Calculated properties

HSE06+D3(BJ) gives C14H14N4O4 (space group P-1) (at 1 GPa) (remark: doubtful: the cell isn't fully relaxed) an electron effective mass m* of 2.82 m_e.

rev-vdW-DF2 gives C₁₆H₄F₁₀N₄ (space group No. 2) (at p = 1 GPa) an electron effective mass m* of 2.84 m_e.

r2SCAN+D3(BJ) gives C2 Cl3 N1 (space group No. 36) (at p = 3 GPa) (remark: doubtful) an electron effective mass m* of 1.73 m_e.

LAK gives Cd1 Pb2 S3 (space group No. 71) (remark: doubtful) an electron effective mass m* of 0.28 m_e.

DFT-r2SCAN gives wurtzite lithium bromide (at p = 3 GPa) an electron effective mass m* of 0.40 m_e.

r2SCAN+rVV10 gives C₂H₆Zn (space group No. 14) an electron effective mass m* of 0.83 m_e.

DFT-PBEsol predicts that K1 Li1 Nb2 S6 (space group No. 146) ((10-10) in-plane biaxial strain of +2%) (remark: doubtful) has an electron effective mass m* of 1.11 m_e.

DFT-r2SCAN predicts that BeSnPAs (space group Cc) has an electron effective mass m* of 0.32 m_e.